Computed values

With DFT-PBEsol, we obtain for the (100) surface of tetragonal CoFe5Mn2 (I4mm) (7.9 Å film) a density of states within about 0.2 eV of the Fermi energy of 1.174 states/eV per atom, a spin polarization near the Fermi level of 11.06 % and a highest spin magnetic moment among all atomic sites of 2.686 μB.